Calculated properties

formula & case & method & remark & change from the bulk in the spacing between cation layers 1 and 2 (counted from the surface, mean of both faces) [%] & change from the bulk in the spacing between cation layers 2 and 3 (counted from the surface, mean of both faces) [%] & change from the bulk in the spacing between cation layers 3 and 4 (counted from the surface, mean of both faces) [%] & change from the bulk in the spacing between cation layers 4 and 5 (counted from the surface, mean of both faces) [%] \\
\hline
free-standing (011) slab of monoclinic (P21/c) HfO2 with 8 cation layers & at -3% biaxial strain, bare & r2SCAN+rVV10 & this method missed its lab check & -7.4 & 0.3 & 1.1 & -0.1 \\